DFT results

PET-OMat-S (machine-learned potential) predicts that the (110) facet of Ta3NbMo2 [P4/mmm, tetragonal] (6.8 Å thick film) has a surface energy of 2.44 J/m^2.
DFT (PBEsol) predicts that the (010) facet of CoFe2Se4 [C2/m, monoclinic] (3.5 Å thick film) (remark: doubtful) has a computed VBM–CBM gap of 0.00 eV.
HSE06 hybrid DFT predicts that the (100) surface of YPd7Si2 [I4/mmm] (8.0 Å film) has a mean density of states in a window of roughly ±0.2 eV centred on E_F of 0.347 states/eV per atom.
r2SCAN meta-GGA predicts that the (101) facet of Sr3Ga2O6 [I4/mmm, tetragonal] (7.6 Å thick film) has an ionization potential (IP) of 5.11 eV.
HSE06 hybrid DFT gives v_Br^0 in Rb2VCl5Br [I4mm, tetragonal] (supercell of 36 atoms) a mean density of states in a window of roughly ±0.4 eV centred on E_F of 0.066 states/eV per atom, a DOS spin polarization near E_F of 99.94 %, a net μ_spin per cell of 5 μ_B and a highest spin magnetic moment among all atomic sites of 1.804 μ_B.
r2SCAN meta-GGA gives the (10-11) facet of InGeBr3 [R-3, rhombohedral] (12.2 Å thick film) (remark: doubtful: it includes the strain energy of another functional's geometry) a surface energy of 0.05 J/m^2.
DFT (PBEsol) gives Co substituting for Rh in KRhO2 [R-3m] (1 in 7) (remark: doubtful: two programs disagree under PBEsol) a ΔE_sub of -0.28 eV.
HISS predicts that the (010) facet of Pd5Se [C2/m, monoclinic] (10.8 Å thick film) has a computed VBM–CBM gap of 0.00 eV.
DFT (PBEsol) predicts that TiSnO4 [I41md, tetragonal] has an electron effective mass of 0.91 m0.
r2SCAN meta-GGA predicts that Zn_Cd^0 in MgCd2ZnSe4 [P-42m, tetragonal] (32-atom supercell, referenced to the pure elements) has a formation energy E_f of -0.10 eV.
HSE06 hybrid DFT gives Li_i^0 in MgSn2HgTe4 [P2/m, monoclinic] (32-atom supercell, referenced to the pure elements) (remark: doubtful: it includes the strain energy of another functional's geometry) a formation energy E_f of -0.95 eV.
DFT-LDA predicts that Te_In^0 (6-fold site) in In2Sb2SeTe5 [Cm, monoclinic] (supercell of 30 atoms) has a mean density of states in a window of roughly ±0.4 eV centred on E_F of 0.284 states/eV per atom.
HSE06 hybrid DFT gives the (11-20) facet of Ti3AgTe6 [R-3, rhombohedral] (13.1 Å thick film) a WF of 5.06 eV.
r2SCAN+rVV10 gives Ir substituting for Mn in τ-MnAl [P4/mmm] (1 in 16) a mean density of states in a window of roughly ±0.4 eV centred on E_F of 0.514 states/eV per atom, a DOS spin polarization near E_F of -41.77 %, a net μ_spin per cell of 40.46 μ_B and a highest spin magnetic moment among all atomic sites of 2.965 μ_B.
DFT (PBEsol) gives V_C^0 in Cr3GaC2 [P63/mmc, hexagonal] (supercell of 48 atoms) a mean density of states in a window of roughly ±0.4 eV centred on E_F of 0.957 states/eV per atom, a DOS spin polarization near E_F of 8.57 %, a net μ_spin per cell of 9.82 μ_B and a highest spin magnetic moment among all atomic sites of 0.825 μ_B.
HISS gives the (100) facet of ZrGaSe [P4/nmm, tetragonal] (5.5 Å thick film) a mean density of states in a window of roughly ±0.2 eV centred on E_F of 0.256 states/eV per atom.
DFT (PBEsol) predicts that La substituting for Hf in Hf2S [P63/mmc] (1 in 16) has a ΔE_sub of 1.43 eV.
r2SCAN+rVV10 gives La2MnGaO6 [R-3] a mean density of states in a window of roughly ±0.4 eV centred on E_F of 0.174 states/eV per atom, a DOS spin polarization near E_F of 100 % and a highest spin magnetic moment among all atomic sites of 3.511 μ_B.
HSE06 hybrid DFT gives Ca8RhAg2 [C2/m, monoclinic] a mean density of states in a window of roughly ±0.4 eV centred on E_F of 0.649 states/eV per atom.
r2SCAN meta-GGA predicts that Fe2Co5Si [Pbam, orthorhombic] has a net magnetic moment μ of 1.65 μB/atom.
r2SCAN meta-GGA predicts that the (100) facet of Zr2TiN [Immm, orthorhombic] (4.9 Å thick film) has an average nearest-neighbour interatomic distance of 2.104 Å, a film thickness (nucleus to nucleus) of 3.234 Å and a minimum atomic pair distance r_min of 2.041 Å.
HSEsol predicts that N_P^0 in Ga4N2PAs [Cm, monoclinic] (supercell of 32 atoms) has a mean density of states in a window of roughly ±0.4 eV centred on E_F of 0.054 states/eV per atom.
DFT (PBEsol) predicts that Zn5S3Se2 [Imm2] has a computed direct band gap of 1.643 eV.
DFT (PBEsol) predicts that Ni5Cu2Au2 [Immm, orthorhombic] has an E_form of 0.06 eV/atom.
DFT (PBEsol) gives Sr2GaSbP [P21/m, monoclinic] an E_form of -0.83 eV/atom.
HSE06 hybrid DFT predicts that the (110) facet of SrCaAuN [Cmcm, orthorhombic] (10.8 Å thick film) has an ionization potential (IP) of 2.63 eV.
PBEsol+DMFT gives the (10-10) facet of CrPdAs [P-62m, hexagonal] (5.6 Å thick film) a maximum PM-phase persistent d-shell moment of 4.302 μ_B and a max. d-shell μ_inst of 4.393 μ_B.
HSE06 hybrid DFT gives NP-LaPdSn (remark: doubtful: it includes the strain energy of another functional's geometry) an E_form of -1.08 eV/atom.
DFT (PBEsol) gives HfZrIr4Zn2 [I-4m2, tetragonal] a volume per atom of 15.3 Å3/atom.
r2SCAN meta-GGA gives Cs5AuAs2 [R-3m, rhombohedral] a volume per atom of 40.2 Å3/atom.
WC predicts that the (110) surface of AgZn4 [Immm] (9.2 Å film) has a WF of 4.55 eV.
HSE06 hybrid DFT predicts that the (100) facet of NaMg2AlSe4 [I-42m, tetragonal] (15.7 Å thick film) has an average nearest-neighbour interatomic distance of 2.480 Å, a film thickness (nucleus to nucleus) of 15.44 Å and a minimum atomic pair distance r_min of 2.329 Å.